Calculated properties

| Crystal | Space group | Method | Result |
|---|---|---|---|
| TiSiC2 | P63mc | GLLB-SC | mean electron mass 0.48 m_e |
| orthorhombic Al2MoNi | Cmmm | SG4 | density of states within about 0.4 eV of the Fermi level 0.626 states/eV per atom |